Q: What does HSE06 ΔSCF on r2SCAN geometries give for H$_\text{i}$ in romarchite (stannous oxide) (charge +1, atom: Sn with 3 O at 2.12 to 2.19 Å, 4.1 Å from the defect) (remark: such values missed their lab check, which had only other elements)?
A: The core-level Sn 3d binding-energy shift (relative to the perfect crystal) is 0.28 eV.

Task: estimate the PBEsol ΔSCF on r2SCAN geometries result for Pd on Sn's site in rutile SnO2 (P42/mnm) (charge 0, atom: Sn with 6 O at 2.05 to 2.07 Å, 3.2 Å from the defect) (remark: such values missed their lab check, which had only other elements).
Answer: core-level Sn 3d binding-energy shift (relative to the perfect crystal) -0.10 eV